Computed values

## monoclinic Y7CoIrTe2 (space group Cm)
r²SCAN results
formation energy: -0.8 eV per atom

## Hf12Co3Pt (space group Fm-3)
GGA-PBEsol results
formation energy: -0.1 eV per atom

## monoclinic Pd3Au2AgSn6 (space group C2/m)
PET-OMat-S (machine-learned potential) results
formation energy: -0.3 eV per atom

## tetragonal ordered Sn0.8Ge0.2Se (space group I4)
r²SCAN results
formation energy: -0.4 eV per atom

## moganite (silica)
r²SCAN results
remark: doubtful: it includes the strain energy of another functional's geometry
formation energy: -3.1 eV per atom
experiment: SiO2 (α-quartz, P3121): formation enthalpy -217.5 kcal/mol (rotating-bomb calorimetry)

## Bi4TeSeS (space group P21/m)
r2SCAN+D3(BJ) results
formation energy: -0.3 eV per atom

## orthorhombic Lu5ScZn5Si (space group Cmm2)
MACE-MPA-0 (machine-learned potential) results
formation energy: -0.4 eV per atom

## rhombohedral MgLa2NbO6 (space group R-3)
r²SCAN results
formation energy: -3.3 eV per atom

## Ti2Sn3S6Se4 (space group C2/m), sheet, 1 layer
LDA results
remark: doubtful: it includes the strain energy of another functional's geometry
formation energy: -0.7 eV per atom

## rhombohedral Nb2WB6 (space group R-3m)
r2SCAN-L results
remark: doubtful: it includes the strain energy of another functional's geometry
formation energy: -0.5 eV per atom

## tetragonal AgSnBi (space group I4mm)
PET-OMAD-S (machine-learned potential) results
formation energy: 0.0 eV per atom

## Mg2Sn2GeO8 (space group C2)
MACE-MPA-0+D3(BJ) (machine-learned potential) results
formation energy: -2.2 eV per atom

## alpha-PbCl2-type manganese(II) fluoride
GGA-PBEsol results
remark: not the ground state
formation energy: -2.2 eV per atom
experiment: MnF2 (P42/mnm): formation enthalpy -190 kcal/mol (298 K)

## orthorhombic ordered Sc3Te0.5Se0.5 (space group Amm2)
GGA-PBEsol results
formation energy: -0.8 eV per atom

## rhombohedral Mg3Y4Bi (space group R-3m)
r2SCAN+SOC results
remark: doubtful: it includes the strain energy of another functional's geometry
formation energy: -0.3 eV per atom

## FeRhNi2 (space group P4/mmm)
r2SCAN-L results
remark: doubtful: it includes the strain energy of another functional's geometry
formation energy: -0.1 eV per atom

## tetragonal BaMg2AuZn (space group I4mm)
optB88-vdW results
remark: doubtful: it includes the strain energy of another functional's geometry
formation energy: -0.5 eV per atom

## tetragonal NbVRu2 (space group P4/mmm)
MS-B86bl results
remark: doubtful: it includes the strain energy of another functional's geometry
formation energy: -0.3 eV per atom

## triclinic RbCdBiBrCl5 (space group P1)
PET-OMAD-S (machine-learned potential) results
formation energy: -1.3 eV per atom

## monoclinic Ca3Nb2O8 (space group C2/m)
SCAN results
remark: doubtful: it includes the strain energy of another functional's geometry
formation energy: -3.1 eV per atom

## rhombohedral Pt2Au3 (space group R-3m)
HSE results
remark: doubtful: it includes the strain energy of another functional's geometry
formation energy: 0.0 eV per atom

## rhombohedral CaCu2Al (space group R-3m)
vdW-DF-C09 results
remark: doubtful: it includes the strain energy of another functional's geometry
formation energy: -0.2 eV per atom

## monoclinic Sc2HfSiO7 (space group Cm)
r²SCAN results
formation energy: -3.5 eV per atom

## tetragonal Ba2SrMg (space group P4mm)
BEEF-vdW results
remark: doubtful: it includes the strain energy of another functional's geometry
formation energy: 0.0 eV per atom